r²SCAN with HSE06 band edges gives Sb on the Si site (SbSi) in α-Si₃N₄ (at the 6c position, 4 × N at ⟨d⟩ = 1.74 Å) (remark: the carriers may be the host's own; a charge may not be stable; a further charge may be stable; this method missed its lab check) a minimum stable charge q_min of -3 e.
r²SCAN with HSE06 band edges predicts that Mo on the Cu site (MoCu) in cuprite (Cu₂O) has a minimum stable charge q_min of -1 e.
r²SCAN+rVV10 with HSE06 band edges gives Cr on B's site in h-BN (P63/mmc) (remark: a charge may not be stable; this method missed its lab check) a minimum stable charge q_min of -2 e.
r²SCAN with HSE06 band edges predicts that F at an interstitial site (Fᵢ) in Si₂CN₄ (Aea2) (remark: a lower state may be missing) has a minimum stable charge q_min of -1 e.
HSE06 gives Cr at an interstitial site (Crᵢ) in zinc-blende AlP (F-43m) (remark: a lower state may be missing; a further charge may be stable; this method missed its lab check) a minimum stable charge q_min of 0.00 e.
HSE06 predicts that interstitial N in AlSb (F-43m) (remark: a lower state may be missing; this method missed its lab check) has a minimum stable charge q_min of -3 e.
HSE06 predicts that P on Nb's site in B-Nb2O5 (C2/c) (remark: a charge may not be stable) has a minimum stable charge q_min of -2 e.
HSE06 predicts that Au at an interstitial site (Auᵢ) in alpha-Ge (remark: a lower state may be missing; the guest may have taken a host atom's site; this method missed its lab check) has a minimum stable charge q_min of -1 e.
HSE06 gives Fe at an interstitial site (Feᵢ) in 2H-WSe₂ (remark: a lower state may be missing; this method missed its lab check) a minimum stable charge q_min of 0.00 e.
DD-RSH-CAM gives Ru on Hf's site in monoclinic HfO2 (P21/c) (remark: a further charge may be stable) a minimum stable charge q_min of -4 e.
DD-RSH-CAM predicts that S on the O site (SO) in wurtzite BeO (remark: a further charge may be stable) has a minimum stable charge q_min of -2 e.
HSE06 predicts that Mo at an interstitial site (Moᵢ) in AlIn₃As₄ (P-43m) (atomically ordered alloy) (remark: a lower state may be missing; a further charge may be stable; this method missed its lab check) has a minimum stable charge q_min of 0.00 e.
HSE06 predicts that Zn on the Mo site (ZnMo) in 2H-MoS₂ (remark: a further charge may be stable; a charge may not be stable) has a minimum stable charge q_min of -2 e.
HSE06 gives Au on the Zn site (AuZn) in ordered inverse spinel SnZn₂O₄ (P4₁22) (at the 4c position, 4 × O at ⟨d⟩ = 1.99 Å) (remark: a further charge may be stable) a minimum stable charge q_min of -1 e.
r²SCAN with HSE06 band edges predicts that Cu on Zr's site in HfZrO4 (P-1) (an ordered alloy) (remark: a further charge may be stable; this method missed its lab check) has a minimum stable charge q_min of -3 e.
HSE06 gives Ca on the Ga site (CaGa) in beta-Ga₂O₃ (C2/m) (4i site, CN = 6 (O), mean d = 2.00 Å) (remark: a lower state may be missing; a further charge may be stable; not checked against measurements) a minimum stable charge q_min of -1 e.
HSE06 gives Ta at an interstitial site (Taᵢ) in alpha-SnO (P4/nmm) (remark: a lower state may be missing; this method missed its lab check) a minimum stable charge q_min of 0.00 e.
HSE06 gives Cr at an interstitial site (Crᵢ) in β-SiC (remark: a lower state may be missing; a further charge may be stable; this method missed its lab check) a minimum stable charge q_min of 0.00 e.
r²SCAN+rVV10 with HSE06 band edges predicts that W on Ge's site in cristobalite-like GeSe2 (I-42d) (remark: a further charge may be stable) has a minimum stable charge q_min of -2 e.
DD-RSH-CAM gives Sc on the In site (ScIn) in GaInZnO₄ (R3m) (remark: a further charge may be stable) a minimum stable charge q_min of 0.00 e.
r²SCAN with HSE06 band edges gives As on the N site (AsN) in Al₇GaN₈ (Cm) (ordered alloy, lattice site 2a, coordination shell Al ×3, Ga ×1 at avg. 1.91 Å) (remark: a further charge may be stable) a minimum stable charge q_min of 0.00 e.
HSE06 predicts that Cu at an interstitial site (Cuᵢ) in corundum (Al₂O₃) (remark: a further charge may be stable; a lower state may be missing; the carriers may be the host's own; a charge may not be stable; this method missed its lab check) has a minimum stable charge q_min of -1 e.
HSE06 gives W at an interstitial site (Wᵢ) in cubic GaSb (remark: a lower state may be missing; a further charge may be stable; this method missed its lab check) a minimum stable charge q_min of 0.00 e.
DD-RSH-CAM predicts that Ni on the Al site (NiAl) in Al₇ScN₈ (Cm) (ordered alloy, Wyckoff position 2a, coordinated by 4 N at an average distance of 1.91 Å) (remark: a further charge may be stable; this method missed its lab check) has a minimum stable charge q_min of -1 e.